DFT results

formula	space group	theory	line resistivity at 8 nm linewidth and 300 K (square cross-section) [micro-ohm cm]
ThGe2	Cmmm, no. 65	PBEsol	46.5